{"formula": "tetragonal LuNi2B2C(100)", "sg": "I4/mmm", "case": "film thickness 6.9 Å", "xc": "AM05", "calculated band gap [eV]": 0.00, "experiment": "bulk LuNi2B2C (I4/mmm): band gap 0 eV (a metal, no gap)"}
{"formula": "orthorhombic Zn2SnO4", "sg": "Pbam", "xc": "HSE03", "calculated band gap [eV]": 2.56}